DFT results

## orthorhombic Ba4ZrSnO8 in Cmmm, #65
rigid-ion Morse (force field) results
bulk modulus: 105 GPa

## CdHgZnTe3 in Cm
PET-OMat-S (machine-learned potential) results
bulk modulus: 36 GPa

## orthorhombic SnPtSe4 in Imma, #74
PET-OMAD-S (machine-learned potential) results
bulk modulus: 35 GPa

## cubic Cs2LiAlCl6 in Fm-3m, #225
DFT (PBEsol) results
bulk modulus: 25 GPa

## trigonal ordered K0.5Li0.5BeP in P-3m1, #164
PET-OMAD-S+D3(BJ) (machine-learned potential) results
bulk modulus: 56 GPa

## orthorhombic ordered Cd0.5Mg0.5S0.25Te0.75 in Amm2, #38
DFT (PBEsol) results
bulk modulus: 42 GPa

## tetragonal V7Cr in P-4m2, #115
DFT (PBEsol) results
bulk modulus: 203 GPa

## orthorhombic ordered CuIn0.5Ga0.5O2 in Pnnm, #58
DFT (PBEsol) results
bulk modulus: 149 GPa

## trigonal Cd5HgSe4Te2 in P3m1, #156
PET-OMat-S (machine-learned potential) results
bulk modulus: 40 GPa

## monoclinic HfSn2PtS8 in C2/m, #12
BEEF-vdW results
bulk modulus: 40 GPa

## hexagonal Nb4InZnC2 in P-6m2, #187
MACE-MPA-0 (machine-learned potential) results
bulk modulus: 154 GPa

## Na3HF2 in P-3m1
DFT-LDA results
bulk modulus: 47 GPa

## tetragonal Ga4BAs5 in I-4m2, #119
PET-OMat-S+D3(BJ) (machine-learned potential) results
bulk modulus: 76 GPa

## rhombohedral MnCo2Al4 in R-3m, #166
DFT (PBEsol) results
remark: not the ground state
bulk modulus: 149 GPa

## orthorhombic Sr2Ag2Al in Immm, #71
HSE06 hybrid DFT results
bulk modulus: 37 GPa

## orthorhombic BaCaZnSb2 in Cmc21, #36
SevenNet-0 (machine-learned potential) results
bulk modulus: 31 GPa

## monoclinic Pt4AlGe3 in Pm, #6
r2SCAN meta-GGA results
bulk modulus: 166 GPa

## orthorhombic PtNi3Al4 in Cmmm, #65
SevenNet-l3i5 (machine-learned potential) results
remark: doubtful: it relaxed to a cell whose proportions differ from the given one's by over 8%
bulk modulus: 157 GPa

## SnPbTi2O6 in I4mm
PET-OMAD-S (machine-learned potential) results
bulk modulus: 70 GPa

## tetragonal Sr4SnP in P4/mmm, #123
DFT (PBEsol) results
bulk modulus: 32 GPa

## tetragonal TiNb2Ni2Ru in I4/mmm, #139
DFT (PBEsol) results
bulk modulus: 214 GPa

## Li4SrSb2 in R-3m
PET-OMat-S (machine-learned potential) results
bulk modulus: 30 GPa

## tetragonal BaLaRh2Ge2 in P4mm, #99
DFT (PBEsol) results
bulk modulus: 46 GPa

## W3Te5Se in Cm
rVV10 results
bulk modulus: 41 GPa

## PtNiCu2 in P4/mmm
PET-OMat-S (machine-learned potential) results
bulk modulus: 180 GPa

## cubic ZrAgSn in F-43m, #216
HSE06 hybrid DFT results
bulk modulus: 103 GPa

## tetragonal Sc2HfNbO in P4/mmm, #123
CHGNet 0.3.0 (machine-learned potential) results
bulk modulus: 103 GPa

## rhombohedral Ni3AgAu2In6 in R-3, #148
PET-OMat-S (machine-learned potential) results
bulk modulus: 73 GPa

## rhombohedral Nb5Ta2 in R-3m, #166
PET-OMAD-S (machine-learned potential) results
bulk modulus: 154 GPa

## tetragonal LuLi5F8 in I-4m2, #119
SevenNet-l3i5 (machine-learned potential) results
bulk modulus: 71 GPa

## tetragonal MgAs2 in I4122, #98
DFT (PBEsol) results
bulk modulus: 41 GPa

## rhombohedral LaCu2Si in R-3m, #166
HISS results
bulk modulus: 90 GPa